Simulation summary

DFT (LDA) run on ZrS₂, freestanding sheet, 2L, θ = 180°, S aligned over a deeper S atom finished: bilayer binding energy = 0.178 J m-2
PET-OMat-S (machine-learned potential) run on InGaSb₂ (P-4m2, No. 115), superlattice with 2/2 periodicity finished: elastic-constant Debye temperature TD = 207.7 K
DFT-PBEsol run on fcc Pt finished: electronic DOS in a window of about ±0.4 eV centered on the Fermi energy = 1.500 states/eV per atom, direction-averaged Drude plasma frequency = 8.877 eV, (ρλ)_avg over directions = 3.452 10⁻¹⁶ Ω m²; vs experiment: plasma energy = 6.6 eV (300 K, infrared Drude fit)
DFT-HSE06 run on Ga2SeS, sheet, two layers, turned 180°, Se over S (remark: doubtful) finished: valence band maximum below the vacuum level = 6.59 eV
PBE+D3(BJ) run on CdMgZn2Se2S2 (P3m1), 4 + 4 superlattice (remark: doubtful: it includes the strain energy of another functional's geometry) finished: enthalpy of formation = -0.85 eV atom⁻¹
DFT-PBE run on KLiClI (R3m, No. 160) finished: volume = 30.2 Å³ per atom
DFT-PBEsol run on CoPtNi₄Cu₂ (P3m1, No. 156), superlattice with 1/1 periodicity finished: crystal density = 11.15 g/cm³, ⟨dNN⟩ = 2.456 angstrom, lattice parameter a = 2.546 angstrom, c-axis length = 16.34 angstrom, average distance from Co to its 12 nearest neighbors = 2.503 angstrom, average distance from Pt to its 12 nearest neighbors = 2.611 angstrom
optB86b-vdW run on W3Re (P42/mmc) (remark: doubtful: it includes the strain energy of another functional's geometry) finished: enthalpy of formation = 0.13 eV atom⁻¹